First-principles data

Within r²SCAN, Ca₂RhO₄ (I4/mmm) (remark: the magnetic order is undecided) is found to have a magnetic moment per atom of 0.15 μ_B/atom.
Within r²SCAN, Ti₂MoFe₆ (P6₃/mmc) is found to have a magnetic moment per atom of 1.41 μ_B/atom.